C_O with added H near the a-SiO2/a-InGaZnO4 interface, 6.7 Å into the amorphous InGaZnO4 from interface 2 | HISS (remark: one site in one model; the glass itself may hold the carrier; the passivant doesn't stay bonded at the defect; a nearby site is lower; a lower state of another sort isn't counted; includes a wider rearrangement of the stack; an unsure charge correction; its depth differs with its charge; the same calculation in HSE06 missed its lab check) | +7/+3 trap level above the valence band edge of amorphous InGaZnO4: 3.15 eV